Within SevenNet-l3i5 (machine-learned potential), Bi2OSCl2 [P-4m2] is found to have a lowest Γ-point phonon frequency excluding acoustic modes (imaginary reported as negative) of -88.57 cm^-1.